Computed values

At the hybrid DFT (HSE06) level, Ga2Ge2O7 in C2/c shows a calculated E_g (direct) of 4.72 eV and a calculated band gap with SOC of 4.72 eV. According to DFT (r2SCAN), Ge2BAs in I-42d has an atomic volume of 17.9 Å^3/atom. According to DFT (r2SCAN), cobalt at an interstitial site (Coᵢ) in Ba₂SrB₁₈ in P4/mmm has a binding energy E_b of one inserted Co atom of -3.27 eV, a ΔV on adding one Co atom of 6.2 Å3 and a Δμ_tot of the cell upon incorporation of a single Co atom of 1.99 μ_B. At the hybrid DFT (HSE06) level, Sr2ZnWO6 in I4/m shows a heat of formation of -2.50 eV per atom. At the DFT (r2SCAN) level, Ni₃Si₄ in Pnma shows an elastic shear modulus of 67 GPa and a modulus of elasticity of 176 GPa. At the DFT (r2SCAN) level, Sc₄NiGe₈ in Pmm2 shows an atomic volume of 17.8 Å^3/atom. According to r2SCAN+U, Sr₂Cu₃O₅ in Cmmm has a crystal density of 5.61 g/cm³ and an energy above the lowest-energy combination of other phases of 10 meV/atom. According to DFT (r2SCAN), BiMg₂O₄ in Fd3̄m (NSP calculation) has a heat of formation of -2.11 eV per atom. According to DFT (r2SCAN), MgTeO4 in P21/c has a heat of formation of -1.77 eV per atom. At the DFT (r2SCAN) level, Mo3Mn3B4 in Amm2 shows an elastic shear modulus of 184 GPa and a modulus of elasticity of 443 GPa. According to r2SCAN+rVV10, In₈SbAs₇ in F4̄3m has a heat of formation of -0.33 eV per atom. According to DFT (r2SCAN), CeNi₂Si₂ in I4/mmm has a bulk modulus B_0 of 138 GPa. At the G0W0 with the Bethe-Salpeter equation (from r2SCAN) level, Ba3SrO4 in Pm-3m shows a calculated E_g^opt (G0W0+BSE) of 3.65 eV, a lowest zero-momentum exciton energy E_X (G0W0/BSE) of 3.65 eV and a calculated exciton binding energy E_b accounted for in the optical band gap of 0.40 eV. At the r2SCAN+rVV10 level, Sr₈MgMn₁₅Sb₁₆ in Cm shows a bulk modulus B_0 of 46 GPa. At the hybrid DFT (HSE06) level, K₂Cu₂SnTe₄ in Ibam shows a calculated bandgap of 1.03 eV. At the DFT (r2SCAN) level, the Ba₈La₁₅ScO₃₂ (101̄1) surface in R3̄m shows a surface energy γ of 0.71 J m-2.